We ran ensemble Monte Carlo (on r²SCAN's valleys corrected by HSE06) on ordered CdTe0.75Se0.25 (Pmm2) (bands: hse06, direction: fastest, kelvin: 300, field: 100, length: 50) and found that its transient electron drift velocity averaged over the initial 50 nm at 100 kV/cm is 4.01 10⁷ cm/s and its electron mobility parallel to the electric field (Monte Carlo) is 1300 cm² V⁻¹ s⁻¹.
When B4Lu2O9 (P-1) is calculated with r²SCAN+rVV10, the mean atomic volume is 8.8 Å³/atom.
When FeO7Sb3 (C2221) is calculated with r²SCAN+rVV10, the largest atomic magnetic moment is 3.78 μB, the magnetisation μ0M is 0.00 T and the min(E_non-FM) − EFM is -107 meV per magnetic atom.
We ran r2SCAN on the (010) surface of Bi2Ce3S (Immm) and found that its work function φ is 3.17 eV.